Simulation summary

BLYP gives monoclinic Al₂AsN [Cm] (remark: doubtful) a harmonic average of the effective mass of holes over crystal directions of 0.673 mₑ.

SOGGA predicts that monoclinic CaB₂F₈ [C2/m] (remark: doubtful) has a harmonic average of the effective mass of holes over crystal directions of 6.978 mₑ.

PBEsol predicts that rhombohedral RbLi₂YCl₆ [R-3] (remark: doubtful) has a harmonic average of the effective mass of holes over crystal directions of 1.446 mₑ.

r²SCAN+rVV10 gives a nanosheet of rhombohedral germanium(II) iodide [R-3m] (1L) a harmonic average of the effective mass of holes over crystal directions of 0.787 mₑ.

PBEsol predicts that orthorhombic Pb₄CdS₅ [Immm] has a harmonic average of the effective mass of holes over crystal directions of 0.361 mₑ, a modulus of rigidity (Hill average) of 27.65 GPa, a polycrystalline Young's modulus (Hill) of 72.26 GPa, a Poisson's ratio (Voigt–Reuss–Hill average) of 0.306 and a polycrystalline P-wave velocity of 3.644 km s⁻¹.

LDA predicts that Hf2S3Se [Pm] has a harmonic average of the effective mass of holes over crystal directions of 0.301 mₑ.

r2SCAN predicts that monoclinic Mg₄HgPbSe₄Te₂ [Cm] (remark: doubtful: two programs disagree under PBEsol) has a harmonic average of the effective mass of holes over crystal directions of 1.028 mₑ.

TASK gives a nanosheet of trigonal ordered InTe₀.₅Se₀.₅ [P-3m1] (1L) a harmonic average of the effective mass of holes over crystal directions of 0.284 mₑ.

rev-vdW-DF2 gives monoclinic InGa₃Te₂S₂ [Pm] (remark: doubtful: the gap is so narrow that the bands may be inverted) a harmonic average of the effective mass of holes over crystal directions of 0.426 mₑ.

r2SCAN predicts that monoclinic TiMnO₄ [P2/c] (remark: not the ground state) has a harmonic average of the effective mass of holes over crystal directions of 2.113 mₑ and a maximum site-projected spin moment of 2.603 μ_B.

r²SCAN+D3(BJ) predicts that tetragonal Cs₄RhO₄ [I4/m] (remark: not the ground state) has a harmonic average of the effective mass of holes over crystal directions of 4.265 mₑ and a maximum site-projected spin moment of 1.473 μ_B.

TASK gives orthorhombic CsKS [Pnma] (remark: doubtful) a harmonic average of the effective mass of holes over crystal directions of 2.241 mₑ.